[r²SCAN] Pd5GaSb (space group P4/mmm, tetragonal): states at the Fermi level per eV per atom of its element (Pd 4d) = 0.087, states at the Fermi level per eV per atom of its element (Ga 4s) = 0.028, states at the Fermi level per eV per atom of its element (Ga 4p) = 0.18, states at the Fermi level per eV per atom of its element (Sb 5s) = 0.020, states at the Fermi level per eV per atom of its element (Sb 5p) = 0.26
[r²SCAN] HfZn2Ga5 (space group C2/m): states at the Fermi level per eV per atom of its element (Hf 5d) = 0.63, states at the Fermi level per eV per atom of its element (Zn 3d) = 0.008, states at the Fermi level per eV per atom of its element (Ga 4s) = 0.064, states at the Fermi level per eV per atom of its element (Ga 4p) = 0.22
[r²SCAN] PrCuCd (space group P-62m): states at the Fermi level per eV per atom of its element (Pr 5d) = 1.51, states at the Fermi level per eV per atom of its element (Cu 3d) = 0.098, states at the Fermi level per eV per atom of its element (Cd 4d) = 0.012
[r²SCAN] Ti2CP (space group P63/mmc): states at the Fermi level per eV per atom of its element (Ti 3d) = 0.99, states at the Fermi level per eV per atom of its element (C 2p) = 0.096, states at the Fermi level per eV per atom of its element (P 3p) = 0.24
[r²SCAN] Y4Pd3Ga16 (space group P4/mmm): states at the Fermi level per eV per atom of its element (Y 4d) = 0.26, states at the Fermi level per eV per atom of its element (Pd 4d) = 0.13, states at the Fermi level per eV per atom of its element (Ga 4s) = 0.066, states at the Fermi level per eV per atom of its element (Ga 4p) = 0.14
[r²SCAN+rVV10] MgGaTe3 (space group P2_1/m, monoclinic): states at the Fermi level per eV per atom of its element (Ga 4s) = 0.11, states at the Fermi level per eV per atom of its element (Ga 4p) = 0.082, states at the Fermi level per eV per atom of its element (Te 5s) = 0.011, states at the Fermi level per eV per atom of its element (Te 5p) = 0.18
[r²SCAN] BaPtAl9 (space group P63/mmc): states at the Fermi level per eV per atom of its element (Ba 5d) = 0.32, states at the Fermi level per eV per atom of its element (Pt 5d) = 0.10, states at the Fermi level per eV per atom of its element (Al 3p) = 0.18
[r²SCAN+rVV10] Rb3Mn2Se4 (space group C2/c, monoclinic): states at the Fermi level per eV per atom of its element (Mn 3d) = 0.37, states at the Fermi level per eV per atom of its element (Se 4p) = 0.46
[r²SCAN] Rh4InSb3 (space group Pm, monoclinic): states at the Fermi level per eV per atom of its element (Rh 4d) = 0.20, states at the Fermi level per eV per atom of its element (In 5s) = 0.022, states at the Fermi level per eV per atom of its element (In 5p) = 0.11, states at the Fermi level per eV per atom of its element (Sb 5s) = 0.025, states at the Fermi level per eV per atom of its element (Sb 5p) = 0.14
[r²SCAN] Hf3Co8In (space group P3m1, trigonal): states at the Fermi level per eV per atom of its element (Hf 5d) = 0.48, states at the Fermi level per eV per atom of its element (Co 3d) = 1.10, states at the Fermi level per eV per atom of its element (In 5s) = 0.032, states at the Fermi level per eV per atom of its element (In 5p) = 0.29
[r²SCAN] MnCo4Al5 (space group P4/mmm, tetragonal): states at the Fermi level per eV per atom of its element (Mn 3d) = 0.67, states at the Fermi level per eV per atom of its element (Co 3d) = 0.37, states at the Fermi level per eV per atom of its element (Al 3p) = 0.11
[r²SCAN] Pt2CuAu8 (space group C2/m, monoclinic): states at the Fermi level per eV per atom of its element (Pt 5d) = 0.50, states at the Fermi level per eV per atom of its element (Cu 3d) = 0.090, states at the Fermi level per eV per atom of its element (Au 5d) = 0.096
[r²SCAN] Ni6Sn2B (space group Fm-3m, cubic): states at the Fermi level per eV per atom of its element (Ni 3d) = 0.66, states at the Fermi level per eV per atom of its element (Sn 5s) = 0.048, states at the Fermi level per eV per atom of its element (Sn 5p) = 0.39, states at the Fermi level per eV per atom of its element (B 2p) = 0.21
[r²SCAN] Fe6RhPd12 (space group R-3, rhombohedral): states at the Fermi level per eV per atom of its element (Fe 3d) = 0.86, states at the Fermi level per eV per atom of its element (Rh 4d) = 1.24, states at the Fermi level per eV per atom of its element (Pd 4d) = 0.32
[r²SCAN] Heusler Au2TiIn: states at the Fermi level per eV per atom of its element (Au 5d) = 0.069, states at the Fermi level per eV per atom of its element (Ti 3d) = 1.00, states at the Fermi level per eV per atom of its element (In 5s) = 0.012, states at the Fermi level per eV per atom of its element (In 5p) = 0.19
[r²SCAN] Y2MgPd9 (space group P4/mmm, tetragonal): states at the Fermi level per eV per atom of its element (Y 4d) = 0.45, states at the Fermi level per eV per atom of its element (Pd 4d) = 0.67
[r²SCAN+rVV10] Ta2TeSe8 (space group I422, tetragonal): states at the Fermi level per eV per atom of its element (Ta 5d) = 0.22, states at the Fermi level per eV per atom of its element (Te 5s) = 0.001, states at the Fermi level per eV per atom of its element (Te 5p) = 0.051, states at the Fermi level per eV per atom of its element (Se 4p) = 0.052
[r²SCAN] Mg4RuGa5 (space group I4mm, tetragonal): states at the Fermi level per eV per atom of its element (Ru 4d) = 0.19, states at the Fermi level per eV per atom of its element (Ga 4s) = 0.040, states at the Fermi level per eV per atom of its element (Ga 4p) = 0.17
[r²SCAN] Mg3Ru3Ga2B (space group P-62m): states at the Fermi level per eV per atom of its element (Ru 4d) = 1.09, states at the Fermi level per eV per atom of its element (Ga 4s) = 0.025, states at the Fermi level per eV per atom of its element (Ga 4p) = 0.24, states at the Fermi level per eV per atom of its element (B 2p) = 0.15
[r²SCAN] TiNiSi-type LaPtSn (space group Pnma, orthorhombic): states at the Fermi level per eV per atom of its element (La 5d) = 0.72, states at the Fermi level per eV per atom of its element (La 4f) = 0.11, states at the Fermi level per eV per atom of its element (Pt 5d) = 0.30, states at the Fermi level per eV per atom of its element (Sn 5s) = 0.039, states at the Fermi level per eV per atom of its element (Sn 5p) = 0.67
[r²SCAN] LaTa2N4 (space group Cmcm): states at the Fermi level per eV per atom of its element (La 5d) = 0.055, states at the Fermi level per eV per atom of its element (La 4f) = 0.075, states at the Fermi level per eV per atom of its element (Ta 5d) = 0.41, states at the Fermi level per eV per atom of its element (N 2p) = 0.072
[r²SCAN] Ti6CuAl3 (space group P2_1/m, monoclinic): states at the Fermi level per eV per atom of its element (Ti 3d) = 0.74, states at the Fermi level per eV per atom of its element (Cu 3d) = 0.11, states at the Fermi level per eV per atom of its element (Al 3p) = 0.18
[r²SCAN] SrNi3As2 (space group C2/m, monoclinic): states at the Fermi level per eV per atom of its element (Sr 4d) = 0.37, states at the Fermi level per eV per atom of its element (Ni 3d) = 0.95, states at the Fermi level per eV per atom of its element (As 4s) = 0.033, states at the Fermi level per eV per atom of its element (As 4p) = 0.48
[r²SCAN] Ti4TaZn5 (space group P4/mmm, tetragonal): states at the Fermi level per eV per atom of its element (Ti 3d) = 0.83, states at the Fermi level per eV per atom of its element (Ta 5d) = 0.66, states at the Fermi level per eV per atom of its element (Zn 3d) = 0.015
[r²SCAN] Ti4Mo3Ir (space group Pmmm): states at the Fermi level per eV per atom of its element (Ti 3d) = 0.93, states at the Fermi level per eV per atom of its element (Mo 4d) = 1.18, states at the Fermi level per eV per atom of its element (Ir 5d) = 0.21
[r²SCAN] lutetium trihydride (space group P-3c1, trigonal): states at the Fermi level per eV per atom of its element (Lu 5d) = 0.028, states at the Fermi level per eV per atom of its element (Lu 4f) = 0.001, states at the Fermi level per eV per atom of its element (H 1s) = 0.007
[r²SCAN] Ba2Au2Sn3 (space group Cmcm, orthorhombic): states at the Fermi level per eV per atom of its element (Ba 5d) = 0.35, states at the Fermi level per eV per atom of its element (Au 5d) = 0.10, states at the Fermi level per eV per atom of its element (Sn 5s) = 0.031, states at the Fermi level per eV per atom of its element (Sn 5p) = 0.44
[r²SCAN] ZrRuRhIn (space group F-43m, cubic): states at the Fermi level per eV per atom of its element (Zr 4d) = 0.066, states at the Fermi level per eV per atom of its element (Ru 4d) = 0.15, states at the Fermi level per eV per atom of its element (Rh 4d) = 0.11, states at the Fermi level per eV per atom of its element (In 5s) = 0.00, states at the Fermi level per eV per atom of its element (In 5p) = 0.030
[r²SCAN] Ca2Ni4PdAs3 (space group P-4m2): states at the Fermi level per eV per atom of its element (Ca 3d) = 0.29, states at the Fermi level per eV per atom of its element (Ni 3d) = 0.88, states at the Fermi level per eV per atom of its element (Pd 4d) = 0.58, states at the Fermi level per eV per atom of its element (As 4s) = 0.038, states at the Fermi level per eV per atom of its element (As 4p) = 0.50
[r²SCAN] Ni14AlGe (space group P4/mmm, tetragonal): states at the Fermi level per eV per atom of its element (Ni 3d) = 1.19, states at the Fermi level per eV per atom of its element (Al 3p) = 0.18, states at the Fermi level per eV per atom of its element (Ge 4s) = 0.046, states at the Fermi level per eV per atom of its element (Ge 4p) = 0.24
[r²SCAN] Nb3Ru (space group Cmcm, orthorhombic): states at the Fermi level per eV per atom of its element (Nb 4d) = 0.53, states at the Fermi level per eV per atom of its element (Ru 4d) = 0.44
[r²SCAN] CaMg5Sn6 (space group C2/m): states at the Fermi level per eV per atom of its element (Ca 3d) = 0.24, states at the Fermi level per eV per atom of its element (Sn 5s) = 0.052, states at the Fermi level per eV per atom of its element (Sn 5p) = 0.33